formula; case; functional; remark; log₁₀ of the net reaction rate per surface site (s⁻¹) at 150 °C, side reactions ignored; log₁₀ of the net reaction rate per surface site (s⁻¹) at 250 °C, side reactions ignored; log₁₀ of the net reaction rate per surface site (s⁻¹) at 350 °C, side reactions ignored
a-SiO₂ with an OH site density of 4.1 sites/nm²; "reaction [C2H3O2]* + Ru(chd)(CO)3 → [C2H3O2]Ru(chd)(CO)2* + CO (Ru(chd)(CO)3 = tricarbonyl(1,3-cyclohexadiene)ruthenium) at a full inhibitor layer of acetic acid (bound by AcOH + OH* → C2H3O2* + H2O; 3.4 per nm²), lateral cell area 1.45 nm², under 10 Pa of gas"; transition-state theory on optB88-vdW//r²SCAN+rVV10; "not checked against measurements; from a constrained structure, not a true saddle; one patch of a glass that a learned potential made; the slab has a lower form; with estimated vibrations"; -10.1; -8.2; -6.9